Computed values

* 4H-SiC (space group P63mc), S on C's site next to S on C's site, 4H polytype, charge +1, Cs symmetry, atom: the defect's S, with 4 Si as neighbours: DFT-r2SCAN highest single-atom vibrational wavenumber with all other atoms frozen 417 cm-1, second-highest vibrational wavenumber from the single-atom partial Hessian (all other atoms frozen) 403 cm-1, lowest principal Einstein frequency of the atom with the rest of the lattice held fixed 381 cm-1